Within hybrid DFT (HSE06), La4AsPTe2 [Pmm2] (-3% biaxial strain in the (001) plane) is found to have a theoretical bandgap energy of 0.00 eV.
Within SCAN, monoclinic PbGe3O8 [No. 12] (+1.6% [010] uniaxial strain) is found to have a theoretical bandgap energy of 0.67 eV.